DFT results

r2SCAN+rVV10 run on Na2GeO3 [Cm], neutral Na vacancy, 36-atom cell finished: net spin magnetic moment per cell = 1 Bohr magnetons, maximum site-projected spin moment = 0.231 Bohr magnetons
WC run on orthorhombic Sr3Sn2O7 [Cmcm], Rb replacing Sr (5-fold site), 1-in-6 replacement finished: net spin magnetic moment per cell = 0.994 Bohr magnetons, maximum site-projected spin moment = 0.137 Bohr magnetons
PBEsol run on thortveitite-type indium pyrosilicate, W replacing Si, x_W = 25% (remark: doubtful: the moment doesn't fit the electron count, so bands are partly filled on this k-mesh) finished: net spin magnetic moment per cell = 1.531 Bohr magnetons, maximum site-projected spin moment = 0.582 Bohr magnetons
r2SCAN run on orthorhombic Ba3Sb2O [Pbam], Si replacing Sb (site 1 of 2), 1-in-16 replacement finished: net spin magnetic moment per cell = 1 Bohr magnetons, maximum site-projected spin moment = 0.261 Bohr magnetons
AM05 run on NaPbIrH6 [F-43m], Sb substituting for Pb, 1 in 4 finished: net spin magnetic moment per cell = 0.926 Bohr magnetons, maximum site-projected spin moment = 0.218 Bohr magnetons
r2SCAN+D3(BJ) run on ZrSn4S6Se4 [P3m1], N substituting for S (site 4 of 6), 1 in 18 finished: net spin magnetic moment per cell = 1 Bohr magnetons, maximum site-projected spin moment = 0.778 Bohr magnetons
DD-r2SCANH run on trigonal TiSi3C4 [P3m1], Ta replacing Ti (site 2 of 2), x_Ta = 25% (remark: doubtful: the moment doesn't fit the electron count, so bands are partly filled on this k-mesh) finished: net spin magnetic moment per cell = 0.875 Bohr magnetons, maximum site-projected spin moment = 0.336 Bohr magnetons
r2SCAN run on orthorhombic ordered In0.25Ga0.5Al0.25P [Pmm2], neutral vacancy on the Al sublattice, simulation box of 32 atoms (remark: doubtful: the moment doesn't fit the electron count, so bands are partly filled on this k-mesh) finished: net spin magnetic moment per cell = 1.669 Bohr magnetons, maximum site-projected spin moment = 0.376 Bohr magnetons
r2SCAN run on K2H6CoP2O8 [C2/m], N substituting for O (2-fold site), 1 in 16 finished: net spin magnetic moment per cell = 5 Bohr magnetons, maximum site-projected spin moment = 2.665 Bohr magnetons
r2SCAN+rVV10 run on α-plumbous oxide, Lu replacing Pb, 1-in-16 replacement finished: net spin magnetic moment per cell = 1 Bohr magnetons, maximum site-projected spin moment = 0.053 Bohr magnetons
rVV10 run on rhombohedral Sr2SnI6 [R-3m], In replacing Sn, 1-in-4 replacement (remark: doubtful: the moment doesn't fit the electron count, so bands are partly filled on this k-mesh) finished: net spin magnetic moment per cell = 0.556 Bohr magnetons, maximum site-projected spin moment = 0.167 Bohr magnetons
v2-sregTM run on HfO2 [Pca21], Br substituting for O (3-fold site), 1 in 16 finished: net spin magnetic moment per cell = 1.003 Bohr magnetons, maximum site-projected spin moment = 0.312 Bohr magnetons
TM run on orthorhombic CrMnO4 [Cmcm], Fe replacing Cr, 1-in-6 replacement (remark: not the ground state) finished: net spin magnetic moment per cell = 32 Bohr magnetons, maximum site-projected spin moment = 3.858 Bohr magnetons
LDA run on triclinic La2W2O9 [P-1], P replacing O (site 7 of 9), 1-in-18 replacement finished: net spin magnetic moment per cell = 1 Bohr magnetons, maximum site-projected spin moment = 0.308 Bohr magnetons
GAM run on monoclinic ordered Ba0.25Sr0.75ZrO3 [Pm], neutral vacancy on the Sr sublattice (site 1 of 3), simulation box of 40 atoms finished: net spin magnetic moment per cell = 2 Bohr magnetons, maximum site-projected spin moment = 0.169 Bohr magnetons
r2SCAN run on PtNi3O6 [R3], Co substituting for Ni (site 3 of 3), 1 in 12 finished: net spin magnetic moment per cell = 1 Bohr magnetons, maximum site-projected spin moment = 2.428 Bohr magnetons
LDA run on rhombohedral ordered Ga0.8Al0.2P [R3m], neutral vacancy on the Ga sublattice (site 1 of 4), simulation box of 40 atoms finished: net spin magnetic moment per cell = 0.915 Bohr magnetons, maximum site-projected spin moment = 0.150 Bohr magnetons
GAM run on monoclinic ZrGe2N4 [Cc], Sc replacing Zr, 1-in-4 replacement finished: net spin magnetic moment per cell = 0.999 Bohr magnetons, maximum site-projected spin moment = 0.480 Bohr magnetons
r2SCAN run on alpha-nickel(II) molybdate, Nb replacing Mo (site 2 of 2), x_Nb = 12.5% finished: net spin magnetic moment per cell = 15 Bohr magnetons, maximum site-projected spin moment = 1.657 Bohr magnetons
EV93 run on orthorhombic CaGe2O5, Mn replacing Ca, 1-in-4 replacement finished: net spin magnetic moment per cell = 5 Bohr magnetons, maximum site-projected spin moment = 4.562 Bohr magnetons
r2SCAN+D4 run on Mg2Cd5Te7 [R3m], Sb substituting for Te (site 6 of 7), 1 in 21 (remark: doubtful: the moment doesn't fit the electron count, so bands are partly filled on this k-mesh) finished: net spin magnetic moment per cell = 0.511 Bohr magnetons, maximum site-projected spin moment = 0.113 Bohr magnetons
PBEsol run on rhombohedral Sc6TeO12 [R-3], Ti replacing Sc, 1-in-12 replacement (remark: doubtful: the cell isn't fully relaxed) finished: net spin magnetic moment per cell = 1 Bohr magnetons, maximum site-projected spin moment = 0.144 Bohr magnetons
LDA run on trigonal ordered Ga0.625Al0.375P0.375As0.625 [P3m1], Si replacing Ga (site 1 of 5), 1-in-15 replacement (remark: doubtful) finished: net spin magnetic moment per cell = 0.000 Bohr magnetons, maximum site-projected spin moment = 0.000 Bohr magnetons
PBEsol run on rhombohedral Ba2LaRuO6 [R-3], neutral vacancy on the Ba sublattice, simulation box of 30 atoms (remark: not the ground state) finished: net spin magnetic moment per cell = 6.998 Bohr magnetons, maximum site-projected spin moment = 1.452 Bohr magnetons
r2SCAN+D3(BJ) run on monoclinic CaZnTeO5 [C2/c], neutral vacancy on the Zn sublattice, simulation box of 32 atoms finished: net spin magnetic moment per cell = 2 Bohr magnetons, maximum site-projected spin moment = 0.426 Bohr magnetons
r2SCAN run on cubic YNi4In [F-43m], Co replacing Ni, 1-in-16 replacement (remark: doubtful) finished: net spin magnetic moment per cell = 2.316 Bohr magnetons
optB88-vdW run on orthorhombic AgCd2GaS4 [Pmn2_1], Ti replacing Ga, 1-in-4 replacement finished: net spin magnetic moment per cell = 0.926 Bohr magnetons, maximum site-projected spin moment = 0.823 Bohr magnetons
revM06 run on rhombohedral ordered AlP0.2As0.4Sb0.4 [R3m], neutral Cu at an interstitial site, simulation box of 40 atoms (remark: doubtful) finished: net spin magnetic moment per cell = 0.500 Bohr magnetons, maximum site-projected spin moment = 0.059 Bohr magnetons
PBEsol run on dinickel orthosilicate spinel, C replacing Si, 1-in-4 replacement finished: net spin magnetic moment per cell = 16 Bohr magnetons, maximum site-projected spin moment = 1.565 Bohr magnetons
LDA run on monoclinic PtTeCl2 [P2_1/m], O replacing Cl (1-fold site), 1-in-16 replacement (remark: doubtful: the moment doesn't fit the electron count, so bands are partly filled on this k-mesh) finished: net spin magnetic moment per cell = 0.833 Bohr magnetons, maximum site-projected spin moment = 0.166 Bohr magnetons
r2SCAN+rVV10 run on FeSO4F [C2/c], Ti substituting for Fe, 1 in 4 (remark: not the ground state) finished: net spin magnetic moment per cell = 14 Bohr magnetons, maximum site-projected spin moment = 3.993 Bohr magnetons
r2SCAN+rVV10 run on monoclinic CaGa4O7 [C2/c], Mo replacing Ga (site 2 of 2), 1-in-16 replacement finished: net spin magnetic moment per cell = 1 Bohr magnetons